{"formula": "HfO2 (amorphous, surface OH: 6.7 nm⁻²)", "case": "band of the O-H stretch of weakly hydrogen-bonded OH bonded to two Hf (one mode per cell) at the reacting site after the step O-H* + O-HfCl3* → (O)2HfCl2* + HCl (earlier: HfCl4 binds at O-H and loses Cl as HCl), 1.2 nm² per periodic cell", "xc": "PBEsol", "remark": "one small patch, and a learned potential made the glass; the product may have lower forms", "mean length of the stretching bonds [Å]": 0.986}
{"formula": "β-Si3N4(0001) with NH2 and NH coverages of 6.0 and 6.0 nm⁻²", "case": "band of the N-H stretch of hydrogen-bonded NH bonded to two Si (the lower in wavenumber of 2 such; one mode per cell) at the reacting site before the step N-H* + N-Hf(NH2)3* → (N)2Hf(NH2)2* + NH3 (earlier: HfCl4 binds at N-H and loses Cl as HCl, then NH3 replaces the grafted group's Cl with NH2, releasing HCl (three times)), 1.5 nm² per periodic cell", "xc": "rev-vdW-DF2", "mean length of the stretching bonds [Å]": 1.045}
{"formula": "OH-terminated α-cristobalite SiO2(101) with 4.9 single Si-OH groups per nm²", "case": "band of the Si-O stretch of OH bonded to Si (mixed with the motion of the slab's own bonds; 3 modes per cell) at the reacting site after the step Al-O-H* + HfCl4 → Al-O-HfCl3* + HCl (earlier: AlMe3 monomer binds at O-H and loses Me as CH4, then H2O replaces the grafted group's Me with OH, releasing CH4 (twice)), 1.6 nm² per periodic cell", "xc": "r²SCAN+rVV10", "remark": "the product may have lower forms", "mean length of the stretching bonds [Å]": 1.618, "Cartesian force constant between the bond's two atoms (along the bond) [eV/Å²]": 28.3, "share of the named motion in the band [%]": 75}
{"formula": "bare Mo(110)", "case": "band of the symmetric C-H stretch of CH3 bonded to three Mo (one mode per cell) at the reacting site after the step AlMe3 → AlMe2* + Me*, 1.1 nm² cell", "xc": "PBEsol", "remark": "the product may have lower forms", "mean length of the stretching bonds [Å]": 1.136}
{"formula": "OH/H-terminated Si(100)-(2×1) (one of each per dimer, all OH on the same side of the dimer row)", "case": "band of the N-C stretch of CH3 bonded to N (mixed with the N-C stretch of CH2 bonded to C and N; C-C stretch of CH3 bonded to C; the higher in wavenumber of 2 such; one mode per cell) at the reacting site after the step O-H* + Hf(NEtMe)4 → O-Hf(NEtMe)3* + HNEtMe, 1.2 nm² per periodic cell", "xc": "rev-vdW-DF2", "remark": "the product may have lower forms", "mean length of the stretching bonds [Å]": 1.460}
{"formula": "Ru(0001), with a quarter layer of O in hcp hollows (2×2)", "case": "band of the symmetric Ru-O stretch of O bonded to three Ru and Ti (the lower in wavenumber of 2 such; one mode per cell) at the reacting site after the step TiCl4 → TiCl3* + Cl*, 1.0 nm² cell", "xc": "rev-vdW-DF2", "remark": "the product may have lower forms", "mean length of the stretching bonds [Å]": 2.194}
{"formula": "InGaZnO4 (amorphous, surface OH: 6.9 nm⁻²)", "case": "band of the symmetric Si-Cl stretch of Cl bonded to Si (mixed with the skeletal bend at Si bonded to two Cl, O and Si; the 3rd highest in wavenumber of 3 such; one mode per cell) at the reacting site before the step O-H* + O-Si(SiCl3)Cl2* → (O)2Si(SiCl3)Cl* + HCl (earlier: Si2Cl6 binds at O-H and loses Cl as HCl; SiCl3 = trichlorosilyl), 1.2 nm² per periodic cell", "xc": "r²SCAN+rVV10", "remark": "one small patch, and a learned potential made the glass", "mean length of the stretching bonds [Å]": 2.054, "Cartesian force constant between the bond's two atoms (along the bond) [eV/Å²]": 14.1, "share of the named motion in the band [%]": 39}